DFT results

Task: estimate the r2SCAN+U result for tetragonal Rb<sub>3</sub>VOF<sub>5</sub> (space group #107).
Answer: V/N 18.5 Å^3/atom